{"formula": "SiMe3(OEt) adsorbed on Si(100)-(2×1), with one H on each dimer atom", "case": "adsorbed without dissociation, 0.85/nm²", "xc": "r2SCAN+rVV10", "energy cost of deforming the surface to its adsorbed geometry [eV]": 0.00, "deformation energy of the adsorbate [eV]": 0.01, "interaction energy (E_int) of the distorted fragments, adsorbate and surface [eV]": -0.39, "dispersion component of the adsorption energy from the nonlocal correlation functional [eV]": -0.33}
{"formula": "amorphous SiO2 film surface with an areal OH density of 4.1/nm²", "case": "reaction O-[C4H12NSi]* + RuCp2 → O-Ru(C5H5)* + [C4H12NSi]C5H5 (RuCp2 = bis(cyclopentadienyl)ruthenium) at a full inhibitor layer of bis(dimethylamino)dimethylsilane (bound by SiMe2(NMe2)2 + H* → SiC4H12N* + C2H7N; 2.1 per nm²), less one molecule per cell,, surface cell area 1.45 nm², p = 10 Pa", "xc": "transition-state theory on optB88-vdW//r2SCAN+rVV10", "remark": "not checked against measurements; a higher saddle may lie on the way; from a constrained structure, not a true saddle; one patch of a glass that a learned potential made; the reference layer relaxed to a lower form; the slab has a lower form; with estimated vibrations", "log10 of the net rate per site in s⁻¹ at 150 °C, ignoring competing reactions": -34.4, "log10 of the net rate per site in s⁻¹ at 250 °C, ignoring competing reactions": -27.1, "log10 of the net rate per site in s⁻¹ at 350 °C, ignoring competing reactions": -22.8}
{"formula": "tetragonal LuOs2Si2", "sg": "#139", "xc": "RPBE", "remark": "not checked against measurements", "areal ballistic conductance for transport normal to the (001) plane [×10¹⁵ S/m²]": 0.681, "areal ballistic conductance for transport normal to the (100) plane [×10¹⁵ S/m²]": 0.594, "areal ballistic conductance for transport normal to the (110) plane [×10¹⁵ S/m²]": 0.570, "areal ballistic conductance for transport normal to the (101) plane [×10¹⁵ S/m²]": 0.619, "areal ballistic conductance for transport normal to the (111) plane [×10¹⁵ S/m²]": 0.579, "⟨G/A⟩ in the ballistic limit, averaged over all plane normals [×10¹⁵ S/m²]": 0.633}
{"formula": "first TS along the Si-N cleavage path for attack of H3PO4 on the silicon nitride model cluster Si(NHSiH3)2(NH2)-NH2 (solvent: water)", "case": "3 further explicit waters, etchant at 1 mol/L, associative path; at this point: Si-O forms and H transfer", "xc": "ωB97M-V/SMD//B3LYP-D4", "Wiberg bond index of the Si–N bond to the leaving group": 0.53, "IAO partial charge of the central Si [e]": 1.77, "intrinsic atomic orbital (IAO) charge of the departing nitrogen [e]": -0.77, "WBI of the forming Si–O bond": 0.06}
{"formula": "diamond-cubic Ge", "sg": "Fd-3m", "case": "interstitial Al, charge +1", "xc": "HSE06 (partly with r2SCAN force constants) + T-matrix", "remark": "not checked against measurements; from a small supercell, whose images affect the defect strongly", "resonance frequency for phonon scattering [THz]": 4.3}
{"formula": "reaction SnO2(g) → SnO(g) + O(g)", "xc": "B2GP-PLYP-D3(BJ)//ωB97X-D3(BJ)", "remark": "not checked against measurements", "0 K bond dissociation energy [eV]": 2.33}
{"formula": "clean W(110)", "case": "reaction [C2H3O2]* + MoF6 → F* + [C2H3O2]MoF5* at a full inhibitor layer of acetic acid (bound by AcOH → C2H3O2* + ½ H2; 7.4 per nm²), slab cell with a surface area of 1.48 nm²", "xc": "r2SCAN+rVV10", "remark": "not checked against measurements; the adsorbed precursor is ionized, so this holds only at about one per cell", "activation energy from the adsorbed state [eV]": 3.17}
{"formula": "O2* → 2 O* on the Si-terminated (111) surface of CoSi2", "xc": "harmonic transition-state theory on rev-vdW-DF2", "remark": "this method missed its lab check on barriers; it probably has a faster way to split; no saddle, as the path falls straight to the products; a reactant or product has no intact minimum", "log10 of the reverse reaction rate per site in s⁻¹ at unit coverages and 300 °C": -13.4}
{"formula": "amorphous indium gallium zinc oxide with an atomic ratio of In:Ga:Zn = 4:1:1", "case": "Zn atom (with a share of the trapped electrons; neighbours O at 1.97, 1.98 and 2.47 Å; nearest metal In at 2.53 Å; 2.32 Å from the defect) at interstitial H (charge -1; as a hydroxyl; nearest metals Zn at 2.3 Å, In at 2.5 Å, In at 2.6 Å, In at 2.6 Å and In at 2.8 Å)", "xc": "HSE06 ΔSCF on r2SCAN geometries", "remark": "not checked against measurements; a learned potential made the glass; it may ionize in a larger cell; metals trap two of the electrons, and in HSE06 such forms are almost never as stable as charge +1; without the cell's charged background, about 0.2 eV higher per unit of positive charge", "Zn 2p chemical shift in binding energy, referenced to the average of all Zn sites in the defect-free film [eV]": -0.12}
{"formula": "gaseous NbF4(NEtMe)", "xc": "PBE0-D3(BJ)", "molecular dipole moment [D]": 4.77, "HOMO level [eV]": -8.00, "computed H-L gap [eV]": 5.53, "zero-point vibrational correction [kJ/mol]": 313.7, "absolute entropy at 298 K (standard state) [J/(mol K)]": 464, "harmonic wavenumber of the most intense infrared absorption [cm-1]": 663}
{"formula": "an isolated pair of neutral Ti and Ni atoms", "case": "lowest electronic state found, spin-unrestricted", "xc": "scalar-relativistic r2SCAN", "spin-squared expectation value ⟨S²⟩ at 0.5 Å": 2.01, "spin-squared expectation value ⟨S²⟩ at 0.6 Å": 2.01, "spin-squared expectation value ⟨S²⟩ at 0.7 Å": 2.02, "spin-squared expectation value ⟨S²⟩ at 0.8 Å": 2.02, "spin-squared expectation value ⟨S²⟩ at 0.9 Å": 2.03, "spin-squared expectation value ⟨S²⟩ at 1 Å": 2.03}
{"formula": "low-density amorphous InGaZnO4 (4.75 g/cm³)", "case": "hydroxyl's O at interstitial H (charge +1)", "xc": "LAK with a full core hole on r2SCAN geometries", "remark": "such values missed their lab check; a learned potential made the glass; some sites include a lasting rearrangement of the glass", "centroid of the O K-edge X-ray absorption spectrum from 528 to 548 eV, broadened by 1 eV, aligned to the experimental peak of ZnO and averaged over the 3 O sites coordinated by 2 In and 1 Zn [eV]": 538.81, "centroid of the O K-edge X-ray absorption spectrum from 528 to 548 eV, broadened by 1 eV, aligned to the experimental peak of ZnO and averaged over the 6 O sites coordinated by 1 In and 2 Zn [eV]": 539.25, "O K-edge XANES onset energy shift with respect to the same atom in the defect-free host, 16-site average [eV]": 1.92, "O K-edge XANES onset shift vs. the same atom without the defect (min of 16 sites) [eV]": 0.97, "change in onset energy of an atom's O K-edge absorption on introducing the defect, highest of 16 sites [eV]": 2.58, "O K-edge NEXAFS onset shift scatter (1σ, N = 16 sites) [eV]": 0.48}
{"formula": "reaction RhCp(CO)2* + O* → Rh(cyclo[CCHCHCHCH])(CO)2* + OH* on Rh(111)", "xc": "optB88-vdW//rev-vdW-DF2", "remark": "this method puts whole depositions too far uphill; a ligand is bound by another atom than usual", "reaction energy for separately adsorbed reactants and products [eV]": -0.40}
{"formula": "CH3CH2CH2CH3* dissociation to CH3CH2CH2CH2* + H* at the (0001) surface of cobalt", "xc": "optB88-vdW//rev-vdW-DF2", "remark": "the same calculation in rev-vdW-DF2 missed its lab check", "activation barrier relative to the adsorbed reactant [eV]": 0.98, "apparent activation energy relative to the gas-phase reactant [eV]": 0.43}
{"formula": "amine-functionalized monoclinic HfO2(001) bearing 3.8 bridging NH2 and 3.8 bridging OH groups per square nanometer", "case": "reaction NH2* + aniline → NHPh* + NH3, slab cell with a surface area of 1.06 nm²", "xc": "r2SCAN+rVV10", "remark": "this method missed its lab check on barriers; the slab has a lower form", "activation energy from the adsorbed state [eV]": 0.89, "ΔETS (vs. separated reactants) [eV]": -0.13}
{"formula": "β-silicon nitride", "case": "tantalum substituting for silicon (Ta_Si), charge 0, spin 1/2, about Cs symmetry, nucleus: N with 2 Si at 1.69 to 1.71 Å and 1 Ta at 1.94 Å, 1.94 Å from the atom with the most spin, mean of 2 alike", "xc": "r2SCAN on HSE06 geometries", "¹⁴N nuclear quadrupole coupling constant [MHz]": 1.06, "Voronoi atomic spin population ρ [electrons]": 0.040}
{"formula": "cuprite cuprous oxide", "case": "manganese substituting for copper (Mn_Cu)", "xc": "r2SCAN with HSE06 band edges", "remark": "a further charge may be stable; this method missed its lab check", "most positive stable charge [e]": 1, "lowest stable charge state q [e]": 0.00}
{"formula": "bare, unpassivated (110) NiAl", "case": "O atom (bonded to C and Ti, and to Al of the surface; one of 3 alike) of intact adsorbed Ti(OMe)4, areal coverage of 1.08 per square nanometer", "xc": "RPBE ΔSCF on r2SCAN+rVV10 geometries", "remark": "not checked against measurements", "core-level O 1s binding-energy shift (relative to O bonded to C and Ti in gaseous Ti(OMe)4, after adding the adsorbate-free surface's work function) [eV]": -0.38}
{"formula": "amorphous indium gallium zinc oxide with an atomic ratio of In:Ga:Zn = 2:1:2", "case": "In atom (neighbours O at 2.05, 2.07, 2.13, 2.26, 2.27 and 2.45 Å; nearest metal Ga at 3.07 Å; 3.56 Å from the defect) at an O vacancy holding two H (charge +1; as two H on metals; the missing O was bonded to 3 In and 1 Zn; nearest metals In at 2.0 Å, Zn at 2.1 Å, In at 2.3 Å, In at 2.5 Å and Zn at 3.6 Å)", "xc": "r²SCAN", "remark": "a learned potential made the glass; the structure isn't a minimum in HSE06; this form is never the stable one in HSE06", "s-like net spin within the atom's PAW radius [electrons]": -0.002, "p-projected spin density integrated over the atomic PAW sphere [electrons]": -0.001, "local d spin magnetization in the PAW sphere [electrons]": 0.001}
{"formula": "fluorosilicate glass (SiOF) with 7% F (modelled as Si36F8O68)", "case": "reaction Si-F + HBr → Si-Br + HF of one molecule with one Si-F bond, at one 1.58 Å bond picked for a low product, with the attacked Si bonded to 1 F and 3 O, and the leaving F to 1 Si, before the molecule comes", "xc": "r2SCAN+rVV10", "remark": "the glass is a bond-switching model", "net charge on the attacked Si by Bader partitioning [e]": 3.28, "QTAIM charge of the leaving F atom [e]": -0.84}
{"formula": "bond scission in adsorbed SiClF3 yielding SiF3* + Cl* on the Si/Ti-terminated (131) plane of the C54 polymorph of TiSi2 (Miller indices for a < b < c)", "xc": "RPBE//rev-vdW-DF2", "activation barrier relative to the adsorbed reactant [eV]": 0.34, "apparent activation energy relative to the gas-phase reactant [eV]": 0.31}
{"formula": "one cobalt atom on an unsupported, defect-free monolayer of 1T-HfSe2", "case": "at its adsorption site", "xc": "r2SCAN+rVV10", "remark": "this method missed its lab check", "out-of-plane distance from the center plane of the sheet [Å]": 1.91}
{"formula": "IrAl", "sg": "Pm-3m", "case": "P trapped at a vacancy of Ir, P next to 8 Al and 6 Ir", "xc": "r²SCAN", "remark": "the real crystal is probably full of vacancies, unlike this ideal one", "closest P-Al contact [Å]": 2.60, "closest P-Ir contact [Å]": 3.01, "P–vacancy distance (vacancy on the nearest ideal Ir site) [Å]": 0.00}
{"formula": "one O atom filling a single Ti vacancy 3.1 Å beneath the Si/Ti-terminated (210) facet of TiSi", "case": "axes b < c < a, O relaxes off the site", "xc": "rev-vdW-DF2", "remark": "this method missed its lab check on pure metals", "energy to replace one titanium atom with oxygen, using gaseous H2O minus H2 as the source and solid titanium as the sink [eV]": 2.32, "segregation energy ΔE_seg referenced to a like site 5.1 Å beneath the surface (negative values favour this site) [eV]": -0.83}